C4 Hf3 Nb1 (space group Pm-3m) | PBEsol | Hill shear modulus: 206.5 GPa | VRH-averaged elastic modulus E: 494.8 GPa | highest Γ-point phonon frequency of the simulation cell: 598.6 cm-1 | ΔE_mix vs. Fm-3m HfC and Fm-3m NbC: -9.225 meV atom⁻¹ | ν_VRH: 0.198 | v_L (polycrystal): 6.808 km s⁻¹